NaLi2Np3Se6 (space group C2/m) | DFT-r2SCAN | cell volume per atom 25.6 Å^3/atom
C13H12Cl2O6Zn (space group P-1) | r2SCAN+rVV10 | DOS effective mass m_d* of the conduction band 6.1 m0 | conduction band effective density of states N_c at 300 K 3.8e+20 cm^-3 | energy offset of the second conduction band from the first 0.26 eV | effective mass of holes 34 m0 | m_dh* 14 m0 | valence band effective density of states N_v at 300 K 1.3e+21 cm^-3
K4HgAs2 (space group R-3m) | GW (G₀W₀@r2SCAN) | theoretical electronic band gap 1.87 eV
Zr3Ir2Au3 (space group P-62m) | DFT-r2SCAN | ΔE_f -0.76 eV per atom
TmAu3Al7 (space group R-3c) | DFT-r2SCAN | bare intraband plasma frequency ħω_p 3.60 eV | lowest bare plasma energy over all polarisations 2.40 eV | energy of the lowest-lying plasmon 15.71 eV | solar absorptance at zero transmittance 43 % | light transmittance τ_v of a 10 nm layer 14 % | hyperbolic window width 0.00 eV
Cs5OsO6 (space group C2/m) | DFT-r2SCAN | theoretical electronic band gap 0.13 eV
orthorhombic lanthanum hydroxide carbonate (space group P212121) | r2SCAN+SOC | spin-splitting energy ΔE (VB) 10 meV | CB spin splitting 0.00 meV
WRh8 (space group I4/mmm) | DFT-r2SCAN | mean Bader effective charge Q_B of W 1.22 e | mean Bader effective charge Q_B of Rh -0.15 e